Mg2Ta7V2Be32C26 [R3m]; DFT-r2SCAN; atomic volume 8 Å³/atom
Co1 H6 V2 [Immm, #71]; DFT-r2SCAN; magnetization M 0.0 Bohr magnetons per atom